DFT results

| Compound | Space group | Case | Method | Remark | Result | experiment |
|---|---|---|---|---|---|---|
| orthorhombic Mn5Pd | Pmmm | - | GGA-PBEsol | - | volume 11 Å³/atom | - |
| rhombohedral AgVF6 | R-3 | - | WC | - | lowest optical phonon at the zone centre (negative if imaginary) 57.34 cm⁻¹ | - |
| double perovskite Ba2MnWO6 | Fm-3m | - | GGA-PBEsol | not the ground state | bulk modulus 115 GPa | - |
| tetragonal Ca2Nb2Ni11Pd | I4/mmm | - | r²SCAN | - | density 8.006 g/cm³; mean distance to the nearest neighbour 2.569 Å; lattice constant a 5.338 Å; lattice constant c 14.82 Å; mean distance from the Nb site to its 12 nearest neighbours 2.597 Å | - |
| orthorhombic Ge3SeTe2 | Immm | - | SCAN | doubtful: the gap is so narrow that the bands may be crossed or inverted | calculated smallest direct gap 0.137 eV | - |
| Cd4ZnSTeSe3 | C2 | +2.4% uniaxial strain along [010] | PET-OMAD-S (machine-learned potential) | - | energy relative to the unstrained cell 1.321 meV/atom; uniaxial stress, positive in tension 0.673 GPa | - |
| monoclinic BaCa3Ge4O12 | Pm | ε_biax = -3.6% in the (100) plane | GGA-PBEsol | - | mean electron effective mass 0.40 m_e | - |
| Hf2TiSiO8 | P2/m | at 6 GPa | rev-vdW-DF2 | - | hole mass (harmonic mean over directions) 1.841 m_e | - |
| rhombohedral CoAlF6 | R-3 | - | GGA-PBEsol | - | density of states within about 0.2 eV of the Fermi level 0.863 states/eV per atom; spin polarisation near the Fermi level -100 %; largest spin moment on one atom 3.033 μB | - |
| tetragonal BiGaO3 | P4mm | - | HSE06+D3 | - | calculated smallest direct gap 3.863 eV; hole mass (harmonic mean over directions) 0.646 m_e | - |
| NiCuAl2 | P4/mmm | +2% biaxial strain in the (001) plane | r²SCAN | - | density of states within about 0.2 eV of the Fermi level 0.231 states/eV per atom; mean Fermi velocity 9.469 10⁵ m/s; energy relative to the unstrained cell 5.402 meV/atom; mean in-plane stress, positive in tension 3.820 GPa | - |
| C6H5ClN2 | P-1 | - | r2SCAN+D3(BJ) | doubtful | hole mass (harmonic mean over directions) 4.039 m_e | - |
| rhombohedral SiSb2Te4 | R-3m | R-3m chemical order, 40% hetero-pairs | r2SCAN+rVV10 | - | lattice constant a 4.225 Å; lattice constant c 41.29 Å; density 6.103 g/cm³; mean distance to the nearest neighbour 2.959 Å | - |
| Au3Sn | I4/mmm | - | MACE-MPA-0 (machine-learned potential) | without LO-TO splitting | highest zone-center phonon frequency 106 cm-1 | - |
| triclinic C20H19NO4 | P-1 | ε_biax = -1.2% in the (010) plane | r2SCAN+D3(BJ) | doubtful | mean electron effective mass 6.87 m_e | - |
| cubic AuZnAs | F-43m | - | r²SCAN | - | volume 19 Å³/atom | - |
| tetragonal Mg2PdAl | P4/mmm | ε_[100] = -2.4%, uniaxial | WC | - | density of states within about 0.2 eV of the Fermi level 0.343 states/eV per atom; mean Fermi velocity 9.069 10⁵ m/s | - |
| tetragonal MgTaBi | P4/nmm | - | SG4 | without LO-TO splitting | highest zone-center phonon frequency 240 cm-1 | - |
| Co7NiGe4 | C2/m | - | GGA-PBEsol | - | volume 11 Å³/atom | - |
| MgLaAgSi2 | I-4m2 | - | HSE | - | density of states within about 0.2 eV of the Fermi level 0.333 states/eV per atom | - |
| hexagonal CrTi3C2N2 | P-6m2 | same cell size and shape as CrMo3C2N2 | GGA-PBEsol | - | density of states within about 0.2 eV of the Fermi level 0.738 states/eV per atom | - |
| monoclinic C14H10Br2 | P21/c | - | r2SCAN+D3(BJ) | - | mean electron effective mass 2.68 m_e | - |
| Mo3VS8 | Cmcm | - | GFN1-xTB (tight binding) | doubtful: it relaxed to a cell whose proportions differ from the given one's by over 8% | density of states within about 0.4 eV of the Fermi level 0.675 states/eV per atom; energy relative to the Pmm2 order 30.09 meV/atom | - |
| tetragonal Ta2Cr | I4/mmm | - | r²SCAN | - | lattice constant a 3.123 Å; lattice constant c 9.728 Å; density 14.48 g/cm³; mean distance to the nearest neighbour 2.670 Å | - |
| orthorhombic CsKS | Pnma | same cell size and shape as RbKS | MS-PBEl | - | mean electron effective mass 0.33 m_e | - |
| orthorhombic Pt10SnPb | Pmmm | - | r2SCAN+rVV10 | - | density of states within about 0.4 eV of the Fermi level 0.779 states/eV per atom | - |
| trigonal Se | P3121 | +4.5% uniaxial strain along [11-20], other dimensions held | r2SCAN+D3(BJ) | without LO-TO splitting | highest zone-center phonon frequency 241 cm-1 | unstrained Se (trigonal selenium, P3121): highest zone-centre phonon = 237 cm⁻¹ (single crystal, A1, Raman) |
| wurtzite ZnS | P63mc | +3% biaxial strain in the (11-20) plane | r²SCAN | - | calculated smallest direct gap 2.408 eV | unstrained ZnS (2H, P63mc): band gap = 3.91 eV (2 K, gap at Gamma) |
| MoZn | I4/mmm | +2% biaxial strain in the (100) plane | r²SCAN | - | density of states within about 0.2 eV of the Fermi level 0.343 states/eV per atom; energy relative to the unstrained cell 11.16 meV/atom; mean in-plane stress, positive in tension 5.792 GPa | - |
| cubic Ti4Rh4AsP3 | P-43m | - | GGA-PBEsol | - | median energy of the optical transitions 3.253 eV | - |
| triclinic Ta3NbSn2S12 | P1 | - | GGA-PBEsol | doubtful | mean electron effective mass 0.93 m_e | - |
| SrNbSe3 | Pm-3m | - | BLYP | - | density of states within about 0.2 eV of the Fermi level 0.397 states/eV per atom | - |